{"formula": "Cu₄HfZrSe₆", "sg": "Pm", "xc": "mBEEF", "mean electron effective mass [electron masses]": 0.60}
{"formula": "Sc₇Sn₂Te₂", "sg": "Imm2", "xc": "PET-OMat-S (machine-learned potential)", "formation energy [eV per atom]": -0.7}
{"formula": "Ta₄TiC₅", "sg": "Immm", "case": "(010) face, 8.8 Å thick layer", "xc": "vdW-DF-C09", "computed band gap [eV]": 0.0}
{"formula": "RbTlAu₂I₄", "sg": "I222", "case": "(010) face, 8.5 Å thick layer", "xc": "r2SCAN meta-GGA", "surface energy [J/m²]": 0.1}
{"formula": "cubic Laves phase ZrCo₂", "xc": "DFT (PBEsol)", "density of states within about 0.4 eV of the Fermi level [states/eV per atom]": 1.265}
{"formula": "Hf₃Ti₄N₇", "sg": "I4mm", "xc": "OFR2", "density of states within about 0.4 eV of the Fermi level [states/eV per atom]": 0.403}
{"formula": "BaCoNiP₂", "sg": "I4̄m2", "case": "(100) face, 5.7 Å thick layer", "xc": "r2SCAN meta-GGA", "density of states within about 0.2 eV of the Fermi level [states/eV per atom]": 0.378}
{"formula": "scandium(III) telluride", "sg": "Immm", "case": "(010) face, 11.5 Å thick layer", "xc": "HSE06 hybrid DFT", "electron affinity [eV]": 4.2}
{"formula": "aluminum carbide", "sg": "C2/m", "xc": "DFT-LDA", "median energy of the optical transitions [eV]": 5.634}
{"formula": "Mg₂RuH₄", "sg": "Cmcm", "case": "Ir replacing Ru, site fraction 1/8", "xc": "HSE06 hybrid DFT", "computed widest gap near the Fermi level [eV]": 1.558, "computed gap between filled and empty levels [eV]": 0.000}
{"formula": "TiIn", "sg": "Pmma", "case": "(100) surface, 9.7 Å film", "xc": "r2SCAN meta-GGA", "work function [eV]": 4.2}
{"formula": "Ag₃TeSe₂SF", "sg": "Cm", "xc": "HSE06 hybrid DFT", "computed band gap [eV]": 1.9}
{"formula": "Rh₅Zn₄Si", "sg": "P4/mmm", "case": "(101) face, 11.6 Å thick layer", "xc": "r²SCAN+D3(BJ)", "work function [eV]": 4.1}
{"formula": "OsSbTe", "sg": "P2₁/c", "case": "(110) face, 8.9 Å thick layer", "xc": "HSE03", "remark": "doubtful: it includes the strain energy of another functional's geometry", "surface energy [J/m²]": 1.6}
{"formula": "BaPd₂Au", "sg": "R3̄m", "case": "(112̄0) face, 6.9 Å thick layer", "xc": "HISS", "computed band gap [eV]": 0.0}
{"formula": "NdCoSi₃", "sg": "I4mm", "case": "Ce replacing Nd, site fraction 1/5", "xc": "DFT (PBEsol)", "lattice constant a [Å]": 4.049, "lattice constant c [Å]": 9.515, "mean distance from the doped site to its 17 nearest neighbours [Å]": 3.115, "change in volume per atom [%]": 0.029}
{"formula": "CoNiCu₃", "sg": "I4mm", "case": "(110) face, 7.0 Å thick layer", "xc": "r2SCAN meta-GGA", "computed band gap [eV]": 0.0}
{"formula": "Y₃Ag₂Al", "sg": "P4/mmm", "xc": "r2SCAN meta-GGA", "density of states within about 0.2 eV of the Fermi level [states/eV per atom]": 0.542}
{"formula": "Si2GeSn", "sg": "P2/m", "case": "Sb substituting for Si (next to 1 Ge and 3 Si), 1 in 16", "xc": "SOGGA", "remark": "doubtful", "substitution energy [eV]": 0.4}
{"formula": "Ba₂OsInO₆", "sg": "Fm3̄m", "case": "neutral Ba on the In site, 40-atom supercell", "xc": "HSE06 hybrid DFT", "remark": "not the ground state", "computed widest gap near the Fermi level [eV]": 0.418, "computed gap between filled and empty levels [eV]": 0.258, "net spin moment of the cell [μB]": 11, "largest spin moment on one atom [μB]": 2.141}
{"formula": "PtIn₂", "sg": "Fm3̄m", "xc": "MS0", "density of states within about 0.4 eV of the Fermi level [states/eV per atom]": 0.368}
{"formula": "VFeRh₁₄", "sg": "P4/mmm", "case": "neutral Rh vacancy (site 4 of 5), 32-atom supercell", "xc": "r2SCAN meta-GGA", "density of states within about 0.4 eV of the Fermi level [states/eV per atom]": 1.156, "spin polarisation near the Fermi level [%]": 1.59, "net spin moment of the cell [μB]": 7.592, "largest spin moment on one atom [μB]": 3.406}
{"formula": "strontium iron niobate", "sg": "P2₁/c", "case": "(010) face, 11.1 Å thick layer", "xc": "GAM", "remark": "not the ground state", "largest spin moment on one atom [μB]": 3.984}
{"formula": "Fe2PdNi", "sg": "I4/mmm", "case": "Ru substituting for Fe, 1 in 16", "xc": "DFT (PBEsol)", "density of states within about 0.4 eV of the Fermi level [states/eV per atom]": 0.807, "spin polarisation near the Fermi level [%]": -31.57, "net spin moment of the cell [μB]": 49.36, "largest spin moment on one atom [μB]": 2.874}